Calculated properties

| formula | symmetry | case | functional | remark | total spin magnetic moment of the cell [μ_B] | largest atomic spin magnetic moment [μ_B] |
|---|---|---|---|---|---|---|
| 4H-carborundum | - | substitutional sodium on the silicon site (Na_Si) (site 2 of 2), site fraction 1/16 | DFT-LDA | doubtful | 0.331 | 0.041 |
| cubic SrCaGe | F-43m, #216 | substitutional lutetium on the calcium site (Lu_Ca), site fraction 1/8 | optB88-vdW | doubtful: the moment doesn't fit the electron count, so bands are partly filled on this k-mesh | 0.689 | 0.108 |
| wurtzite-derived magnesium germanium nitride | - | substitutional vanadium on the germanium site, site fraction 1/8 | GGA-PBEsol | - | 1 | 0.734 |
| α-quartz germanium(IV) oxide | P3121, #152 | substitutional vanadium on the germanium site, site fraction 1/9 | r²SCAN | - | 1 | 0.791 |